crystal & space group & functional & formation enthalpy [eV atom⁻¹] \\
\hline
Sr2ZnN2 & I4/mmm & DFT (r2SCAN) & -0.75 \\
SrCd2Sb2 & P-3m1 & PET-OMAD-S (machine-learned potential) & -0.51 \\
KCdBi & P4/nmm & PET-OMAD-S (machine-learned potential) & -0.33 \\
TiTaC2 & I41/amd & DFT (r2SCAN) & -0.97 \\